Computed values

At the ωB97M-V//r2SCAN+rVV10 level, the reaction Zr* + 4 F* + 4 CH3SH(g) → Zr vacancy + Zr(SCH3)4(g) + 4 HF(g) at a top Zr atom (originally bonded to 6 F; already out on the surface, 6.4 Å from its lattice site) on fluorinated ($\bar{1}$11)-oriented slab of monoclinic ZrO$_2$ with 18.0 × 10¹⁴ fluorine atoms per cm² (for a reconstructed variant of the surface, lateral cell area 1.33 nm²) (remark: r2SCAN+rVV10 missed its lab check on which materials etch; the surface has many rebuilt forms, and lower ones may exist; the surface is metastable, as it has a lower form) shows a ΔE$_{overall}$ per atom removed of 6.32 eV. According to r2SCAN+rVV10, the reaction Al* + 3 F* + 3 Htfac(g) → Al vacancy + Al(tfac)3(g) + 3 HF(g) (tfac = trifluoroacetylacetonate) at a top Al atom (originally bonded to 6 F) on (01$\bar{1}$2) surface of α-AlF$_3$ at its hexacoordinate site (1.92 nm² slab cell) (remark: this method missed its lab check on which materials etch) has a ΔE$_{overall}$ per atom removed of 4.40 eV. According to HSE06-D3(BJ)//r2SCAN+rVV10, the reaction Sn* + 4 F* + 3 Zn(C2H5)2(g) → Sn vacancy + SnF(C2H5)3(g) + 3 ZnF(C2H5)(g) at a top Sn atom (originally bonded to 6 F) on SnF$_4$ (001) (1.65 nm² slab cell) (remark: r2SCAN+rVV10 missed its lab check on which materials etch) has a ΔE$_{overall}$ per atom removed of 2.19 eV. According to RPBE//r2SCAN+rVV10, the reaction Zr* + 4 F* + 2 SiI4(g) → ZrF2I2(g) + 2 SiFI3(g) at the added Zr atom (originally bonded to 6 F) on β-ZrF$_4$(100) plus one ZrF$_4$ formula unit (1.54 nm² slab cell) (remark: r2SCAN+rVV10 missed its lab check on which materials etch) has a ΔE$_{overall}$ per atom removed of -0.45 eV. At the rev-vdW-DF2//r2SCAN+rVV10 level, the reaction Sr* + 2 F* + Hdmae(g) → Sr vacancy + SrF(dmae)(g) + HF(g) (dmae = 2-dimethylaminoethoxide) at a top Sr atom (originally bonded to 7 F) on SrF$_2$ (111) (1.29 nm² slab cell) (remark: r2SCAN+rVV10 missed its lab check on which materials etch) shows a ΔE$_{overall}$ per atom removed of 6.51 eV. According to rev-vdW-DF2//r2SCAN+rVV10, the etch reaction LaCl3(s) + 2 PEt3(g) → LaCl3(PEt3)2(g) of LaCl$_3$ (bulk) [P63/m] (remark: only r2SCAN+rVV10 has a lab check's verdict) has a ΔE$_{overall}$ per atom removed of 0.98 eV. According to ωB97M-V//r2SCAN+rVV10, the reaction Zr* + 4 F* + 2 H2O(g) → ZrF2(OH)2(g) + 2 HF(g) at the added Zr atom (originally bonded to 6 F) on β-ZrF4(100) with one added ZrF4 unit (1.54 nm² cell) (remark: r2SCAN+rVV10 missed its lab check on which materials etch) has a ΔE$_{overall}$ per atom removed of 3.05 eV. At the RPBE//r2SCAN+rVV10 level, the reaction Zn* + 2 F* + CF3COOH(g) → Zn vacancy + ZnF(CF3COO)(g) + HF(g) at a top Zn atom (originally bonded to 5 F) on ZnF2(110) (1.65 nm² cell) (remark: r2SCAN+rVV10 missed its lab check on which materials etch) shows a ΔE$_{overall}$ per atom removed of 1.84 eV. At the ωB97M-V//r2SCAN+rVV10 level, the reaction Sc* + 3 F* + CH3COOH(g) → Sc vacancy + ScF2(CH3COO)(g) + HF(g) at a top Sc atom (originally bonded to 5 F) on fivefold site on the (100) surface of ScF$_3$ (1.62 nm² slab cell) (remark: r2SCAN+rVV10 missed its lab check on which materials etch; includes a rearrangement of the surface; the vacancy's form may be peculiar to r2SCAN+rVV10) shows a ΔE$_{overall}$ per atom removed of 4.99 eV. At the r2SCAN+rVV10 level, the reaction Ga* + 3 iPrOH(g) → Ga vacancy holding 3 H + Ga(OiPr)3(g) at a top Ga atom (originally bonded to 3 O) on adsorbate-free β-Ga$_2$O$_3$(010) (1.37 nm² slab cell) (remark: this method missed its lab check on which materials etch; the surface is metastable, as it has a lower form) shows a ΔE$_{overall}$ per atom removed of -2.10 eV. According to HSE06-D3(BJ)//r2SCAN+rVV10, the reaction Al* + 3 F* + 2 PEt3(g) → Al vacancy + AlF3(PEt3)2(g) at a top Al atom (originally bonded to 3 O and 3 F) on fluorinated α-Al$_2$O$_3$(0001) with 15.3 F/nm² (1.37 nm² slab cell) (remark: not checked against measurements) has a ΔE$_{overall}$ per atom removed of 2.18 eV. According to r2SCAN+rVV10, the etch reaction PdCl2(s) + C2H6(g) → PdCl(C2H5)(g) + HCl(g) of PdCl$_2$ (bulk) [Pnnm] has a ΔE$_{overall}$ per atom removed of 2.92 eV. At the ωB97M-V//r2SCAN+rVV10 level, the reaction Ni* + 2 F* + pyridine(g) → Ni vacancy + NiF2(py)(g) (py = pyridine) at a top Ni atom (originally bonded to 5 F) on NiF2(110) (1.20 nm² cell) (remark: not checked against measurements) shows a ΔE$_{overall}$ per atom removed of 4.14 eV. According to rev-vdW-DF2//r2SCAN+rVV10, the reaction Mn* + 2 Cl* + 2 CH3COOH(g) → Mn vacancy + Mn(CH3COO)2(g) + 2 HCl(g) at a top Mn atom (originally bonded to 5 Cl) on MnCl$_2$ (10$\bar{1}$4) (1.58 nm² slab cell) (remark: r2SCAN+rVV10 missed its lab check on which materials etch) has a ΔE$_{overall}$ per atom removed of 2.68 eV. According to HSE06-D3(BJ)//r2SCAN+rVV10, the etch reaction LaF3(s) + NH3(g) → LaF2(NH2)(g) + HF(g) of LaF$_3$ (bulk) [P-3c1] (remark: only r2SCAN+rVV10 has a lab check's verdict) has a ΔE$_{overall}$ per atom removed of 5.89 eV.